Calculated properties

Formula; Symmetry; Method; net magnetic moment μ [μ_B/atom]
KFe4HC13O13; Cc; r²SCAN+rVV10; 0.00
C15 CaNi2; Fd-3m; DFT (r2SCAN); 0.13
KAl2Br8; P-1; r²SCAN+rVV10; 0.00
Sc2ZnC; P63/mmc; DFT (r2SCAN); 0.00
Mn4GeSe8; F-43m; DFT (r2SCAN); 1.16
K2SrPaSe4; P2/m; r²SCAN+rVV10; 0.00
Y2FeIrAl4; Amm2; DFT (r2SCAN); 0.00
NaLiRhO3; C2/m; DFT (r2SCAN); 0.17
AgPdGaF6; P42nm; DFT (r2SCAN); 0.00
In2CrCl2F2; P-1; r²SCAN+U+rVV10; 0.00
MgCo4P12O36; P1; r²SCAN+U; 0.26
Na4NiIn3O8; R-3m; r²SCAN+U; 0.06